Simulation summary

formula, space group, case, method, remark, work function [eV]
BaIr₂Sn₂(100) slab, "P4/nmm, tetragonal", 9.1 Å film, TASK, -, 3.16
PdZrAs₂(100) slab, "P4/nmm, tetragonal", 3.9 Å film, r2SCAN+D3(BJ), -, 4.41
Zr₂VN₂(100) slab, "C2/m, monoclinic", 9.0 Å film, HSE, doubtful: this k-mesh is coarse for a metal, 3.85
WPt5Cu4, P4/mmm, "(110) surface, 3.9 Å film", HSE, -, 5.07
LaScC, Pmmn, "(010) surface, 18.3 Å film", GGA-PBEsol, -, 2.73
SrIrCuZn(112̄0) slab, "R3m, rhombohedral", 8.6 Å film, GGA-PBEsol, -, 3.67
Zr₃Co₂PtAl₃(101̄0) slab, "P6̄2m, hexagonal", 18.0 Å film, HSE, -, 3.78
Co₄Pt₃Pd₂Ni(110) slab, "P4/mmm, tetragonal", 7.5 Å film, GGA-PBEsol, -, 5.11
MgYAu2, P4/mmm, "(110) surface, 4.8 Å film", HSE12s, -, 3.46
ZrNbSb(100) slab, "Pnma, orthorhombic", 3.7 Å film, optB88-vdW, -, 3.82
PtPdTe₃S, -, "Ni replacing Pt in a sheet, 1 in 4", HSE12s, doubtful, 4.48
Ag₄In₅(100) slab, "C2/m, monoclinic", 15.0 Å film, GGA-PBEsol, -, 4.17
Ni₆Zn₂N, -, "(111) surface slab, about 12 Å thick (on the ordered crystal's own axes)", N12, -, 4.86
Fe₃Pt(100) slab, "I4/mmm, tetragonal", 9.1 Å film, HISS, "doubtful: the run may have ended in a false, metastable or unconverged electronic or spin state", 4.21
Mn₄GaAl₅(100) slab, "C2/m, monoclinic", 17.7 Å film, GGA-PBEsol, -, 4.56
Pd₅Cu₂Sb(100) slab, "I4/mmm, tetragonal", 10.1 Å film, r2SCAN+SOC, -, 4.65
YbAl2Ge2, -, "(0001) film, about 14 Å thick, with Ga for the outermost Al", HSE, doubtful, 4.53
SbTeBr, "P3m1, trigonal", "two-dimensional (2D) nanosheet, 5 layers", LDA, doubtful, 6.21
VHfTaC3, I4mm, "(100) surface, 7.8 Å film", HSE, -, 3.77
Zr₄SnSe₁₀, -, "Sc replacing Zr (site 1 of 2) in a sheet, 12.5% Sc", r²SCAN, -, 6.27
NiBi(100) slab, "Cmcm, orthorhombic", 9.2 Å film, GGA-PBEsol, -, 4.44
Nb4Mo3Ru2, P-3m1, "(0001) surface, 8.2 Å film", GGA-PBEsol, -, 4.14
Ni₄Au₂Sn₇, -, "(001) surface slab, about 8 Å thick (on the ordered crystal's own axes), with Pb for the outermost Sn", OFR2, -, 4.38
InSbSe₃, -, "Hg replacing In in a sheet, 1 in 4", HSE, doubtful, 5.78